Simulation summary

Crystal; Symmetry; Case; Functional; Result
Sn2PtS3Se3; Cm; at 2 GPa; r2SCAN+rVV10; softest optical mode frequency at q = 0 (negative if unstable) 58.03 cm⁻¹
Ba2IrO4; No. 139; (110) in-plane biaxial strain of +0.5%; hybrid DFT (HSE06); softest optical mode frequency at q = 0 (negative if unstable) 92.01 cm⁻¹
In3BN3P; No. 156; -; PET-OMat-S (machine-learned potential); softest optical mode frequency at q = 0 (negative if unstable) 59.78 cm⁻¹
RuAu3; Cmmm; on the lattice of RuRh3; DFT (r2SCAN); "softest optical mode frequency at q = 0 (negative if unstable) 92.88 cm⁻¹; e-ph coupling constant 0.305; conduction-electron mean free path at 300 K 10.12 nm"
Ag2N2C2SO; No. 6; -; rVV10; softest optical mode frequency at q = 0 (negative if unstable) 27.11 cm⁻¹
CsBaF3; No. 161; -; PET-MAD-S 1.6 (machine-learned potential); softest optical mode frequency at q = 0 (negative if unstable) 41.47 cm⁻¹
Mg4Pt3AuGa2; No. 5; under biaxial strain of +3% in the (001) plane, other dimensions fixed; DFT (PBEsol); softest optical mode frequency at q = 0 (negative if unstable) 53.64 cm⁻¹
CsScS2; No. 164; -; DFT (PBEsol); "softest optical mode frequency at q = 0 (negative if unstable) 58.63 cm⁻¹; average high-frequency dielectric constant 6.125; mean κ_lat (T = 300 K) 3.889 W m⁻¹ K⁻¹; basal-plane (⊥ c) lattice thermal conductivity at T = 300 K 4.481 W m⁻¹ K⁻¹; c-axis component of the lattice thermal conductivity tensor at 300 K 2.704 W m⁻¹ K⁻¹; orientation-averaged phonon thermal conductivity at 300 K for isotopically pure material 3.896 W m⁻¹ K⁻¹"
KAs4O6I; No. 191; -; DFT (PBEsol); softest optical mode frequency at q = 0 (negative if unstable) 40.11 cm⁻¹
Mg2NiSi; No. 194; -; DFT (PBEsol); softest optical mode frequency at q = 0 (negative if unstable) 117.1 cm⁻¹
Sc2Zr2CoNiZn2; No. 107; 2 GPa; PET-OMat-S (machine-learned potential); softest optical mode frequency at q = 0 (negative if unstable) 82.88 cm⁻¹
Hg4S2SeTe; I-42m; -; DFT (PBEsol); softest optical mode frequency at q = 0 (negative if unstable) 19.86 cm⁻¹
InS; C2/m; -; r2SCAN+D3(BJ); softest optical mode frequency at q = 0 (negative if unstable) 45.41 cm⁻¹
Cd2HgS3; P63mc; -; Stillinger-Weber (force field); softest optical mode frequency at q = 0 (negative if unstable) 34.68 cm⁻¹
SiBiSe3; No. 162; same cell size and shape as SiBiTe3; DFT-LDA; softest optical mode frequency at q = 0 (negative if unstable) 37.55 cm⁻¹
YFe2Ga2C; P4/mmm; -; HISS; softest optical mode frequency at q = 0 (negative if unstable) 136.0 cm⁻¹